Calculated properties

Within r²SCAN, Sr₂Ag₄InGe₃ [P4̄m2, No. 115] is found to have a σ_abs/V for a small spherical nanoparticle in water at λ = 400–700 nm of 29 μm²/μm³ and a σ_abs/V for a small spherical nanoparticle in water at λ = 700–1350 nm of 5.3 μm²/μm³. BaRh5P2 [Immm] was studied in r²SCAN, where its σ_abs/V for a small spherical nanoparticle in water at λ = 400–700 nm equals 15 μm²/μm³ and its σ_abs/V for a small spherical nanoparticle in water at λ = 700–1350 nm equals 4.2 μm²/μm³.